r2SCAN+U run on BaNdFe2O5 [P4/mmm] (remark: 4f moments left out) finished: net spin moment = 0.0 μB/atom